Computed values

We ran ωB97M-V//r2SCAN+rVV10 on (cyclopentadienyl)tris(dimethylamido)hafnium adsorbed on a full inhibitor layer of acetic acid (bound by AcOH + OH* → C2H3O2* + H2O; 3.4 per nm²), less one molecule per cell, on amorphous SiO2 surface bearing 4.1 OH groups per nm² (1.45 nm² cell) (remark: not checked against measurements; one patch of a glass that a learned potential made; the slab has a lower form) and found that its molecular E_ads, negative for exothermic adsorption is -1.02 eV.